## Mo_i in amorphous MoN, starting positions at the largest voids, after relaxation, mean over sites
PBEsol on r2SCAN geometries results
remark: not checked against measurements; a learned potential made the glass
dissolution energy relative to bulk Mo: 0.08 eV